Simulation summary

formula; symmetry; case; functional; remark; Seebeck coefficient (1e+18 cm⁻³ doping, 300 K) [uV/K]; Seebeck coefficient (1e+19 cm⁻³ doping, 300 K) [uV/K]; Seebeck coefficient (1e+20 cm⁻³ doping, 300 K) [uV/K]; Seebeck coefficient (1e+21 cm⁻³ doping, 300 K) [uV/K]
CoSb2-type iridium pernitride; -; holes in the valence band; r2SCAN+SOC; The undoped crystal's own electrons and holes change the coefficient by 10 μV/K or more up to 10¹⁹ per cm³ at 600 K and up to 10²⁰ at 900 K, and the second set's often at heavier doping and lower temperature too. Those values hang on the gap, and on giving electrons and holes the same relaxation time. r2SCAN usually makes a gap too narrow. HSE06 gives these bands a gap of 1.10 eV; 463; 278; 164; 65
rhombohedral GeAs₂Te₄; R3̄m, No. 166; conduction electrons; r2SCAN+SOC; The undoped crystal's own electrons and holes change the coefficient by 10 μV/K or more up to 10¹⁸ per cm³ at 300 K, up to 10¹⁹ at 600 K and up to 10²⁰ at 900 K, and the second set's often at heavier doping and lower temperature too. Those values hang on the gap, and on giving electrons and holes the same relaxation time. r2SCAN usually makes a gap too narrow. HSE06 gives these bands a gap of 0.31 eV; -205; -237; -99; -66
monoclinic Ge₂AsS₂; C2/m, No. 12; conduction electrons; HSE06+SOC; -; 5; 5; 5; 8
tetragonal actinium oxychloride; P4/nmm, No. 129; holes in the valence band; r2SCAN+SOC; -; 804; 606; 407; 210